Computed values

1. Sr$_{2}$BC$_{2}$N$_{2}$(CN) [Cm, #8]: r2SCAN, on the structure from r2SCAN, of the electrons alone, at long wavelengths r2SCAN refractive index 2.215, Δn (r2SCAN) 0.792
2. CaThF$_{6}$ [Cmmm, #65]: HSE06 theoretical VBM–CBM gap 9.02 eV
3. delafossite silver ferrite [R-3m, #166]: PBE calculated density 6.42 g/cc, energy relative to competing phases 101 meV atom⁻¹, cohesive energy 4.22 eV atom⁻¹; vs observed: density 6.39 g/cm³ (delafossite, single crystal, Berman balance in toluene)
4. RhCdPb [Pnma, #62]: r²SCAN shear modulus G 24 GPa, Young's modulus 67 GPa
5. NaClF$_{6}$ [C2/m, #12]: PBE0 net spin moment 0.00 μ_B/atom
6. Zr$_{3}$MnN [Pm-3m, #221]: r²SCAN net spin moment 0.68 μ_B/atom
7. paraelectric antimony sulfoiodide: r2SCAN+rVV10 E$_{f}$ -0.38 eV atom⁻¹; vs observed: SbSI (phase not stated): formation enthalpy -25.4 kcal/mol (vapour pressure measurement)
8. Bi$_{2}$SnO$_{5}$ [C2/c, #15]: r²SCAN calculated density 8.54 g/cc, cohesive energy 4.15 eV atom⁻¹
9. BaSr$_{3}$MgSe$_{5}$ [R3m, #160]: r²SCAN calculated density 4.58 g/cc, energy relative to competing phases 57 meV atom⁻¹, cohesive energy 4.32 eV atom⁻¹
10. LiSc2Ge [Fm-3m]: BEEF-vdW atomic volume 18.4 A^3/atom
11. Sm$_{3}$CuSiS$_{7}$ [P6$_{3}$, #173]: r2SCANh (remark: 4f moments left out) net spin moment 0.00 μ_B/atom
12. Ba$_{12}$Cl$_{5}$F$_{19}$ [P-62m, #189]: r²SCAN ion-clamped dielectric constant (r²SCAN) 2.61